Simulation summary

DFT (r2SCAN) run on La4Ag3Au [Pmm2] finished: field gradient Vzz (Au) = 18.1 ×10²¹ V/m², field gradient's asymmetry (Au) = 0.10, quadrupole coupling size (Au) = 239 MHz, highest NQR line (Au) = 120 MHz
DFT (r2SCAN) run on LaMg2Au2Sn2 [R-3m] finished: field gradient Vzz (Au) = 3.85 ×10²¹ V/m², field gradient's asymmetry (Au) = 0.00, quadrupole coupling size (Au) = 50.9 MHz, highest NQR line (Au) = 25.5 MHz
DFT (r2SCAN) run on SrSc2Pt2 [I4/mmm] finished: field gradient Vzz (Pt) = -29.4 ×10²¹ V/m², field gradient's asymmetry (Pt) = 0.00
DFT (r2SCAN) run on Y2RuIrGa4 [Amm2] finished: field gradient Vzz (Ir) = 14.8 ×10²¹ V/m², field gradient's asymmetry (Ir) = 0.97
DFT (r2SCAN) run on Ru4RhPt4 [I4/mmm] finished: field gradient Vzz (Rh) = 0.48 ×10²¹ V/m²
DFT (r2SCAN) run on Hf3RhIrCuAl3 [P-6] finished: field gradient Vzz (Hf) = 18.9 ×10²¹ V/m², field gradient's asymmetry (Hf) = 0.13, quadrupole coupling size (Hf) = 1536 MHz, highest NQR line (Hf) = 329 MHz
DFT (r2SCAN) run on Sr8Mg2Ga [C2/m] finished: field gradient Vzz (Mg) = 0.43 ×10²¹ V/m², field gradient's asymmetry (Mg) = 0.47, quadrupole coupling size (Mg) = 2.07 MHz, highest NQR line (Mg) = 0.596 MHz, field gradient Vzz (Ga) = 2.33 ×10²¹ V/m², field gradient's asymmetry (Ga) = 0.19
DFT (r2SCAN) run on Ca3Au2Zn9 [Immm] finished: field gradient Vzz (Au) = 22.9 ×10²¹ V/m², field gradient's asymmetry (Au) = 0.57, quadrupole coupling size (Au) = 303 MHz, highest NQR line (Au) = 159 MHz
DFT (r2SCAN) run on CaIrZnGe [R3m] finished: field gradient Vzz (Ir) = 21.2 ×10²¹ V/m², field gradient's asymmetry (Ir) = 0.00
DFT (r2SCAN) run on LaMg2Pt [Cmcm] finished: field gradient Vzz (Pt) = 31.0 ×10²¹ V/m², field gradient's asymmetry (Pt) = 0.68
DFT (r2SCAN) run on CaTiTaIr2 [I-4m2] finished: field gradient Vzz (Ir) = -25.9 ×10²¹ V/m², field gradient's asymmetry (Ir) = 0.22, quadrupole coupling size (Ir) = 512 MHz, highest NQR line (Ir) = 258 MHz
DFT (r2SCAN) run on Zr3NiAu2Al3 [P-62m] finished: field gradient Vzz (Au) = -17.1 ×10²¹ V/m², field gradient's asymmetry (Au) = 0.00, quadrupole coupling size (Au) = 226 MHz, highest NQR line (Au) = 113 MHz
DFT (r2SCAN) run on TiIrZn [Cmcm] finished: field gradient Vzz (Ir) = 5.14 ×10²¹ V/m², field gradient's asymmetry (Ir) = 0.22
DFT (r2SCAN) run on Na3Au2Sn4 [C2/m] finished: field gradient Vzz (Au) = 39.0 ×10²¹ V/m², field gradient's asymmetry (Au) = 0.08, quadrupole coupling size (Au) = 515 MHz, highest NQR line (Au) = 258 MHz
DFT (r2SCAN) run on Ca2AuZn5 [Cmcm] finished: field gradient Vzz (Au) = 29.3 ×10²¹ V/m², field gradient's asymmetry (Au) = 0.58, quadrupole coupling size (Au) = 387 MHz, highest NQR line (Au) = 204 MHz
DFT (r2SCAN) run on Fe5Pd6Pt [Immm] finished: field gradient Vzz (Pt) = -6.85 ×10²¹ V/m², field gradient's asymmetry (Pt) = 0.60
DFT (r2SCAN) run on YAu4Sn [P6/mmm] finished: field gradient Vzz (Au) = 17.9 ×10²¹ V/m², field gradient's asymmetry (Au) = 0.00, quadrupole coupling size (Au) = 237 MHz, highest NQR line (Au) = 118 MHz
DFT (r2SCAN) run on CoRh2Ir [I-4m2] finished: field gradient Vzz (Ir) = 2.42 ×10²¹ V/m², field gradient's asymmetry (Ir) = 0.00
DFT (r2SCAN) run on IrCuZn [P3m1] finished: field gradient Vzz (Ir) = 8.57 ×10²¹ V/m², field gradient's asymmetry (Ir) = 0.00, quadrupole coupling size (Ir) = 169 MHz, highest NQR line (Ir) = 84.6 MHz
r2SCAN+rVV10 run on K3Os(SO2)(CN)4·H2O [P-1] finished: field gradient Vzz (Os) = 37.0 ×10²¹ V/m², field gradient's asymmetry (Os) = 0.99, quadrupole coupling size (Os) = 768 MHz, highest NQR line (Os) = 443 MHz
DFT (r2SCAN) run on Ni3PtGe4 [Pm] finished: field gradient Vzz (Pt) = 9.39 ×10²¹ V/m², field gradient's asymmetry (Pt) = 0.45
DFT (r2SCAN) run on Ca3CuIrO6 [C2/c] finished: field gradient Vzz (Ir) = -27.1 ×10²¹ V/m², field gradient's asymmetry (Ir) = 0.50
DFT (r2SCAN) run on CeIr3Si2 [P6/mmm] finished: field gradient Vzz (Ir) = 9.92 ×10²¹ V/m², field gradient's asymmetry (Ir) = 0.56, quadrupole coupling size (Ir) = 196 MHz, highest NQR line (Ir) = 103 MHz
r2SCAN+rVV10 run on RbHgCdBr5 [C2/c] finished: field gradient Vzz (Hg) = -8.97 ×10²¹ V/m², field gradient's asymmetry (Hg) = 0.56